Simulation summary

LAK on r2SCAN geometries run on a-InGaZnO₄ model prepared by cooling at 3 K/ps, In atom (bonded to 4 O; 2.58 Å from the defect) at interstitial H (charge -1; as a hydroxyl; nearest metals Ga at 2.5 Å, Zn at 2.5 Å, In at 2.6 Å, In at 2.6 Å and Zn at 3.3 Å) (remark: such values missed their lab check, which had only other elements; a learned potential made the glass; it may ionize in a larger cell; metals trap two of the electrons, and in HSE06 such forms are almost never as stable as charge +1) finished: ¹¹⁵In NMR quadrupolar coupling parameter C_Q = -165 MHz